DFT results

Compound  Space group  Case  Theory  Remark  In self-force constant (same in all directions) [eV/Å²]
cubic boron monoarsenide  F-43m, No. 216  In_B, neutral  GGA-PBEsol  from a small supercell, whose images affect the defect strongly  17.0